{"formula": "Nb6SnSe8", "sg": "P-3", "case": "Cl substituting for Se (6-fold site), on 1 of 16 sublattice sites", "xc": "GGA-PBEsol", "unit-cell parameter a [angstrom]": 9.917, "c [angstrom]": 3.442, "⟨d⟩ from the doped site to its 6 NNs [angstrom]": 2.710, "relative change in mean atomic volume [%]": -0.032}
{"formula": "VSnS4", "sg": "Imma", "xc": "HSEsol", "net spin moment [μB/atom]": 0.17}
{"formula": "Cs2TlH3F6", "sg": "C2/m", "xc": "SevenNet-0 (machine-learned potential)", "ΔE_f [eV atom⁻¹]": -2.11}
{"formula": "Zr6MnAu", "sg": "Cmmm", "xc": "vdW-DF3-opt2", "N(E) within ~0.4 eV of E_F [states/eV per atom]": 1.041}